{"formula": "tetragonal (P42/nmc) Hf0.5Zr0.5O2 with La on 12.5% of the cation sites and compensating vacancies on 3.12% of the O sites", "case": "clamped to the polar phase's (111) plane at +2% biaxial strain, in its own lowest orientation, one quasi-random Hf14Zr14La4O62 cell", "xc": "r2SCAN+rVV10", "remark": "not checked against measurements; the tetragonal cell is distorted, and is tetragonal only on average", "direction-averaged optical permittivity": 4.80}
{"formula": "polar orthorhombic (Pca21) Hf0.5Zr0.5O2 with Sc on 6.25% of the cation sites and compensating vacancies on 1.56% of the O sites", "case": "stress-free, one quasi-random Hf15Zr15Sc2O63 cell", "xc": "LDA", "remark": "not checked against measurements", "direction-averaged optical permittivity": 5.28}
{"formula": "polar orthorhombic (Pca21) ZrO2 with Lu on 6.25% of the cation sites and Nb on 6.25% of the cation sites", "case": "stress-free, one quasi-random Zr28Lu2Nb2O64 cell", "xc": "LDA", "remark": "not checked against measurements", "direction-averaged optical permittivity": 5.56}
{"formula": "t-phase HfO2 (P42/nmc) with 18.8% Sb (cation-site basis) and 4.69% compensating O vacancies (O-site basis)", "case": "stress-free, one quasi-random Hf26Sb6O61 cell", "xc": "r2SCAN", "remark": "not checked against measurements; the tetragonal cell is distorted, and is tetragonal only on average", "direction-averaged optical permittivity": 4.95}
{"formula": "polar orthorhombic (Pca2_1) ZrO2, Al on 3.12% of cation sites, Y on 3.12% of cation sites, compensating O vacancies on 1.56% of O sites", "case": "stress-free, one quasi-random Zr30AlYO63 cell", "xc": "LDA", "remark": "not checked against measurements", "direction-averaged optical permittivity": 5.36}
{"formula": "monoclinic Hf0.5Zr0.5O2, space group P21/c, doped with magnesium (6.25% of cation sites) and containing 3.12% compensating oxygen vacancies", "case": "stress-free, one quasi-random Hf15Zr15Mg2O62 cell", "xc": "r2SCAN", "remark": "not checked against measurements", "direction-averaged optical permittivity": 4.56}
{"formula": "monoclinic (P21/c) HfO2 with La on 3.12% of the cation sites, Gd on 3.12% of the cation sites and compensating vacancies on 1.56% of the O sites", "case": "stress-free, one quasi-random Hf30LaGdO63 cell", "xc": "PBEsol", "remark": "not checked against measurements", "direction-averaged optical permittivity": 4.92}
{"formula": "polar orthorhombic (Pca21) HfO2 with N on 3.12% of the anion sites and F on 3.12% of the anion sites", "case": "stress-free, Hf32O60N2F2 cell", "xc": "PBEsol", "remark": "not checked against measurements", "direction-averaged optical permittivity": 5.16}